formula & case & theory & remark & result \\
\hline
Rh(acac)(CO)$_2$* → Rh(CH$_3$C(O)CHC(CH$_2$)O)(CO)$_2$* + H* on Rh(111) with 5.1 preadsorbed C$_2$H$_5$ per nm² & 1.57 nm² cell, acac: acetylacetonate & RPBE//rev-vdW-DF2 & the barrier may be too high, as the path starts above the reactants' lowest state & apparent activation energy relative to the gas-phase reactant 4.53 eV; ΔΔE_TS (covered − clean, each vs. gas phase) 4.78 eV \\
MoF$_5$* → MoF$_4$* + F* on Mo(110) precovered with 14.3 Al/nm² & A = 1.12 nm² & r2SCAN+rVV10//rev-vdW-DF2 & the same calculation in rev-vdW-DF2 missed its lab check on clean surfaces' barriers & apparent activation energy relative to the gas-phase reactant -4.20 eV; ΔΔE_TS (covered − clean, each vs. gas phase) 0.24 eV \\
Ru(C$_6$H$_6$)(chd)* → Ru(cyclo[CCHCHCHCHCH])(chd)* + H* on Ru(0001) with 7.5 CO/nm² preadsorbed & 1.59 nm² cell, chd: 1,3-cyclohexadiene & rev-vdW-DF2 & this method missed its lab check on clean surfaces' barriers; any barrier to entering the layer is left out & apparent activation energy relative to the gas-phase reactant -0.98 eV \\
the reaction CH3CH2OH* → CH3CHOH* + H* on Ir(111) precovered with 1.9 (Cp) per nm² & 1.61 nm² cell & r2SCAN+rVV10//rev-vdW-DF2 & the same calculation in rev-vdW-DF2 missed its lab check on clean surfaces' barriers; the layer has a lower arrangement that the search missed; any barrier to entering the layer is left out & apparent activation energy relative to the gas-phase reactant -0.15 eV \\